Task: estimate the LAK ΔSCF on r2SCAN geometries result for an In atom (neighbours O at 2.15, 2.18, 2.18, 2.26 and 2.30 Å; H at 1.89 Å; nearest metal Ga at 3.02 Å; 1.89 Å from the defect) at interstitial H (charge -1; as H on metal; nearest metals In at 1.9 Å, In at 1.9 Å, Ga at 2.8 Å, Ga at 2.8 Å and Zn at 3.2 Å) in amorphous InGaZnO4 (remark: not checked against measurements; a learned potential made the glass; usually not the lowest form at this charge; includes a lasting rearrangement of the glass; without the cell's charged background, about 0.2 eV higher per unit of positive charge).
Answer: core-level In 3d binding-energy shift (relative to its element's mean in the defect-free film) 0.09 eV